[r2SCAN+rVV10] clean (110) surface of tungsten, full inhibitor layer of butanethiol (bound by BuSH → C4H9S* + ½ H2), A = 1.48 nm², θ = 6.1 molecules nm⁻² (remark: this method missed its lab check on layers' densities and losses): average ΔE of reaction per molecule = -2.55 eV
[optB88-vdW//r2SCAN+rVV10] a-HfO₂ (6.7 OH/nm²), reaction [C7H8N]* + HfCl4 → Cl* + [C7H8N]HfCl3 at a full inhibitor layer of p-toluidine (bound by toluidine + OH* → C7H8N* + H2O; 4.2 per nm²), in-plane cell area 1.19 nm² (remark: not checked against measurements; one patch of a glass that a learned potential made): reaction energy with the products still adsorbed, referenced to the separated reactants = -0.23 eV, reaction energy from the separated reactants to the separated products = 0.74 eV